vacancy-compensated Gd-doped Pca2₁ Hf₀.₅Zr₀.₅O₂, Gd on 6.25% of cation sites and vacancies on 1.56% of O sites, ε = +1% (biaxial), (111) film, Hf₁₅Zr₁₅Gd₂O₆₃ SQS supercell, uniform P reversal along the tetragonal-mediated path; DFT (r2SCAN) (remark: not checked against measurements; the tetragonal structure is distorted); switching barrier: 52.7 meV per formula unit; energy of the reversed state relative to the start, with the dopants left in place: 18.1 meV per formula unit; spontaneous polarization (half the charge switched along c): 44.5 μC/cm²
Mg-substituted wurtzite ZnO (33.3% cation-site substitution), ε = -1% (biaxial), (0001) film, Zn₃₂Mg₁₆O₄₈ SQS supercell, collective wurtzite-to-wurtzite inversion via the layered-hexagonal geometry; DFT (LDA) (remark: not checked against measurements); switching barrier: 272.0 meV per formula unit; energy of the reversed state relative to the start, with the dopants left in place: -0.1 meV per formula unit
Lu-substituted wurtzite GaN (16.7% cation-site substitution), ε = +1% (biaxial), (0001) film, Ga₄₀Lu₈N₄₈ SQS supercell, collective wurtzite-to-wurtzite inversion via the layered-hexagonal geometry; DFT (r2SCAN) (remark: not checked against measurements); switching barrier: 405.1 meV per formula unit; energy of the reversed state relative to the start, with the dopants left in place: 1.0 meV per formula unit; spontaneous polarization (half the charge switched along c): 118.4 μC/cm²
polar orthorhombic (Pca21) HfO₂ with La on 3.12% of the cation sites and Nb on 3.12% of the cation sites, unstressed, one Hf₃₀LaNbO₆₄ SQS, uniform polarization inversion, SA-type oxygen displacement across the cation planes, Pbcm structure on the path; DFT (PBEsol) (remark: not checked against measurements); switching barrier: 158.9 meV per formula unit; energy of the reversed state relative to the start, with the dopants left in place: 0.6 meV per formula unit; spontaneous polarization (half the charge switched along c): 67.9 μC/cm²
polar orthorhombic (Pca21) HfO2 with Si on 3.12% of the cation sites, stress-free, one quasi-random Hf31SiO64 cell, uniform polarization reversal with oxygen crossing the cation planes, through Pbcm; DFT (r2SCAN) (remark: not checked against measurements); switching barrier: 192.7 meV per formula unit; energy of the reversed state relative to the start, with the dopants left in place: 0.1 meV per formula unit; spontaneous polarization (half the charge switched along c): 74.9 μC/cm²
Hf₀.₅Zr₀.₅O₂ doped with 12.5% Mo (cation-site basis) in the polar orthorhombic Pca2_1 phase, with 6.25% cation vacancies (cation-site basis) as charge compensation, unstressed, one Zr₁₄Hf₁₂Mo₄O₆₄ SQS, uniform polarization inversion, SA-type oxygen displacement across the cation planes, Pbcm structure on the path; DFT (PBEsol) (remark: not checked against measurements); switching barrier: 164.3 meV per formula unit; energy of the reversed state relative to the start, with the dopants left in place: -3.5 meV per formula unit; spontaneous polarization (half the charge switched along c): 82.6 μC/cm²
vacancy-compensated Sc-doped Pca2₁ HfO₂, Sc on 6.25% of cation sites and vacancies on 1.56% of O sites, (001)-oriented film at -3% epitaxial strain, biaxial, one Hf₃₀Sc₂O₆₃ special quasirandom structure, uniform switching in which polar layers become spacers and vice versa; r2SCAN+rVV10 (remark: not checked against measurements); switching barrier: 75.1 meV per formula unit; energy of the reversed state relative to the start, with the dopants left in place: 19.8 meV per formula unit; spontaneous polarization (half the charge switched along c): 58.8 μC/cm²
polar orthorhombic (Pca21) HfO₂ with Gd on 3.12% of the cation sites and Nb on 3.12% of the cation sites, stress-free, one Hf₃₀GdNbO₆₄ SQS, most favourable unconstrained ferroelectric reversal path identified in a cell of 32 f.u.; DFT (r2SCAN) (remark: not checked against measurements); switching barrier: 62.2 meV per formula unit
polar orthorhombic (Pca21) ZrO₂ with Lu on 3.12% of the cation sites and Ta on 3.12% of the cation sites, fully relaxed at zero stress, one Zr₃₀LuTaO₆₄ special quasirandom structure, uniform switching path that exchanges the polar and spacer layers; DFT (r2SCAN) (remark: not checked against measurements; another path to the same state is lower); switching barrier: 72.7 meV per formula unit
polar orthorhombic (Pca21) Hf₀.₅Zr₀.₅O₂ with Ga on 12.5% of the cation sites and Ta on 12.5% of the cation sites, cell relaxed to zero stress, single Hf₁₂Zr₁₂Ga₄Ta₄O₆₄ SQS, all units switched together via the tetragonal structure; r2SCAN+rVV10 (remark: not checked against measurements; the tetragonal structure is distorted); switching barrier: 19.5 meV per formula unit; energy of the reversed state relative to the start, with the dopants left in place: -12.0 meV per formula unit; spontaneous polarization (half the charge switched along c): 35.3 μC/cm²
wurtzite Al0.83Sc0.17N with La on 2.08% of the cation sites, stress-free, one quasi-random Al39Sc8LaN48 cell, uniform polarization reversal through the layered hexagonal structure; DFT (PBEsol) (remark: not checked against measurements); switching barrier: 133.3 meV per formula unit; energy of the reversed state relative to the start, with the dopants left in place: 2.2 meV per formula unit; spontaneous polarization (half the charge switched along c): 121.7 μC/cm²
polar orthorhombic Hf₀.₅Zr₀.₅O₂ whose cation sites are 3.12% Gd and 3.12% Sc, with 1.56% of the O sites vacant to compensate, unstressed, one Hf₁₅Zr₁₅GdScO₆₃ SQS, uniform polarization inversion, SA-type oxygen displacement across the cation planes, Pbcm structure on the path; DFT (PBEsol) (remark: not checked against measurements); switching barrier: 148.9 meV per formula unit; energy of the reversed state relative to the start, with the dopants left in place: -1.1 meV per formula unit; spontaneous polarization (half the charge switched along c): 66.8 μC/cm²
vacancy-compensated Cd-doped Pca2₁ HfO₂, Cd on 6.25% of cation sites and vacancies on 3.12% of O sites, unstressed, one Hf₃₀Cd₂O₆₂ SQS, uniform polarization inversion, SA-type oxygen displacement across the cation planes, Pbcm structure on the path; HSE06 on r2SCAN+rVV10 geometries (remark: not checked against measurements); switching barrier: 179.9 meV per formula unit
wurtzite Al0.83Sc0.17N with Y on 8.33% of the cation sites, stress-free, one quasi-random Al36Sc8Y4N48 cell, lowest unconstrained path found for polarization reversal in 48 formula units; HSE06 on r2SCAN+rVV10 geometries (remark: not checked against measurements); switching barrier: 58.7 meV per formula unit
polar orthorhombic (Pca21) Hf0.25Zr0.75O2 with uncompensated vacancies on 1.56% of the O sites, stress-free, one quasi-random Zr24Hf8O63 cell, uniform polarization reversal with the polar and spacer layers swapping roles; DFT (r2SCAN) (remark: not checked against measurements); switching barrier: 49.6 meV per formula unit; energy of the reversed state relative to the start, with the dopants left in place: 8.5 meV per formula unit; spontaneous polarization (half the charge switched along c): 52.2 μC/cm²
wurtzite AlN with Er on 50% of the cation sites, stress-free, one quasi-random Al24Er24N48 cell, lowest unconstrained path found for polarization reversal in 48 formula units; DFT (r2SCAN) (remark: not checked against measurements); switching barrier: 39.2 meV per formula unit